Calculated properties

We ran DFT-r2SCAN on Au3Ge4 (C2/m, no. 12) and found that its real part of the dielectric function at 633 nm is -17 and its imaginary relative permittivity (2nk) at 633 nm is 28.

When Al7Au3Ca (R-3c, no. 167) is calculated with DFT-r2SCAN, the real part of the dielectric function at 633 nm is 4.2 and the imaginary relative permittivity (2nk) at 633 nm is 29.